{"formula": "SnSSe", "sg": "C2/m", "case": "nanosheet, 1L", "xc": "rVV10", "cleavage energy Ecl [J/m2]": 0.36}
{"formula": "ordered Hf0.5Zr0.5S1.25Te0.75", "sg": "Pm", "case": "nanosheet, 2L", "xc": "r2SCAN+D3(BJ)", "cleavage energy Ecl [J/m2]": 0.33}
{"formula": "CdCl2-type CoCl2", "sg": "R-3m", "case": "nanosheet, 2L", "xc": "r2SCAN+rVV10", "cleavage energy Ecl [J/m2]": 0.24}
{"formula": "TaMoSe4", "sg": "Pmma", "case": "nanosheet, 1L", "xc": "rVV10", "cleavage energy Ecl [J/m2]": 0.48}
{"formula": "ordered SnTe0.25S1.75", "sg": "P3m1", "case": "nanosheet, 1L", "xc": "rVV10", "cleavage energy Ecl [J/m2]": 0.35}
{"formula": "BiSeI", "sg": "P2_1/m", "case": "nanosheet, 2L", "xc": "r2SCAN+D3(BJ)", "cleavage energy Ecl [J/m2]": 0.22}
{"formula": "AsP", "sg": "P3m1", "case": "nanosheet, 2L", "xc": "rVV10", "cleavage energy Ecl [J/m2]": 0.41}
{"formula": "ZrSSe", "sg": "P2/m", "case": "sheet, 4 layers", "xc": "r2SCAN+D3(BJ)", "cleavage energy Ecl [J/m2]": 0.36}
{"formula": "Ti2VSn2S10", "sg": "C2/m", "case": "sheet, 2 layers", "xc": "r2SCAN+D3(BJ)", "cleavage energy Ecl [J/m2]": 0.36}
{"formula": "Ge2O3", "sg": "R-3", "case": "nanosheet, 2L", "xc": "rev-vdW-DF2", "cleavage energy Ecl [J/m2]": 0.20}
{"formula": "Na2PdCl6", "sg": "R-3", "case": "nanosheet, 4L", "xc": "SevenNet-0+D3(BJ) (machine-learned potential)", "cleavage energy Ecl [J/m2]": 0.29}
{"formula": "ordered GaTe0.5Se0.5", "sg": "Pnma", "case": "nanosheet, 2L", "xc": "PBEsol+D3", "cleavage energy Ecl [J/m2]": 0.30}
{"formula": "SbP", "sg": "R3m", "case": "sheet, 1 layer", "xc": "PET-OMat-S+D3(BJ) (machine-learned potential)", "cleavage energy Ecl [J/m2]": 0.80}
{"formula": "ZrNbTe4", "sg": "C2/m", "case": "nanosheet, 2L", "xc": "r2SCAN+D3(BJ)", "cleavage energy Ecl [J/m2]": 0.45}
{"formula": "LaAt3", "sg": "Cmcm", "case": "nanosheet, 2L", "xc": "rVV10", "cleavage energy Ecl [J/m2]": 0.33}
{"formula": "ZrCl", "sg": "P-3m1", "case": "nanosheet, 1L", "xc": "r2SCAN+D3(BJ)", "cleavage energy Ecl [J/m2]": 0.33}
{"formula": "ZrSn2S4Se2", "sg": "C2/m", "case": "nanosheet, 1L", "xc": "HSE06+D3", "cleavage energy Ecl [J/m2]": 0.22}
{"formula": "TaWReS6", "sg": "Cm", "case": "nanosheet, 3L", "xc": "SevenNet-0+D3(BJ) (machine-learned potential)", "cleavage energy Ecl [J/m2]": 0.59}
{"formula": "ordered VSnS1.5Se2.5", "sg": "Cm", "case": "nanosheet, 2L", "xc": "rVV10", "cleavage energy Ecl [J/m2]": 0.44}
{"formula": "Ni2TeSe3", "sg": "R-3m", "case": "sheet, 1 layer", "xc": "r2SCAN+D3(BJ)", "cleavage energy Ecl [J/m2]": 0.50}
{"formula": "Po2Bi2S", "sg": "R-3m", "case": "nanosheet, 1L", "xc": "DFT (LDA)", "cleavage energy Ecl [J/m2]": 0.38}
{"formula": "ordered GeS0.25Se0.75", "sg": "Cmc2_1", "case": "nanosheet, 2L", "xc": "rev-vdW-DF2", "cleavage energy Ecl [J/m2]": 0.48}
{"formula": "AsSBr", "sg": "P2_1/m", "case": "nanosheet, 2L", "xc": "r2SCAN+D3(BJ)", "cleavage energy Ecl [J/m2]": 0.24}
{"formula": "In3GaSe3S", "sg": "Pmc21", "case": "sheet, 2 layers", "xc": "r2SCAN+D4", "cleavage energy Ecl [J/m2]": 0.22}